First-principles data

## InAlAsSb (space group R3m), In_As⁰ center, calculated in a cell of 28 atoms
DFT (r2SCAN) results
mean outward relaxation of the nearest neighbours around the defect: 0.214 Å
largest host-atom relaxation distance: 0.344 Å